[MS1] Pd2Au7 (P-31m): atomic volume = 16.3 Å3/atom
[MACE-MPA-0 (machine-learned potential)] ScPtPd2 (P4/mmm): stiffness matrix element C44 = 82.38 GPa, ν_VRH = 0.313, vL (polycrystal) = 4.589 km/s, transverse acoustic velocity vT in polycrystalline form = 2.394 km/s, elastic Debye temperature θD = 314.2 K
[HSE06] Al2CO (I-42d), +2% uniaxial strain along [100], other dimensions held: theoretical direct gap Eg,dir = 3.274 eV
[r²SCAN+D3(BJ)] V₃S₂ (I4/mmm): near-Fermi-level density of states (DOS, window half-width ≈ 0.2 eV) = 0.636 states/eV per atom, Hill-averaged shear modulus GH = 63.95 GPa, modulus of elasticity (Hill average) = 153.7 GPa, stiffness matrix element C11 = 346.1 GPa, stiffness matrix element C12 = 87.56 GPa, stiffness matrix element C13 = 20.59 GPa
[r²SCAN-L] K₃AuI₂ (I4/mmm): atomic volume = 42.0 Å3/atom
[GAM] Rb4HgP2 (R-3m) (remark: doubtful): static dielectric constant = 8.7
[r2SCAN] YWN₃ (R3c): ΔEf = -1.18 eV/atom
[HSE06+D3(BJ)] InGaS2Se (Cmc21), -1.5% uniaxial strain along [010]: theoretical direct gap Eg,dir = 2.539 eV, energy relative to the unstrained structure = 0.726 meV atom⁻¹, stress along the uniaxial loading direction (positive for tension) = -0.732 GPa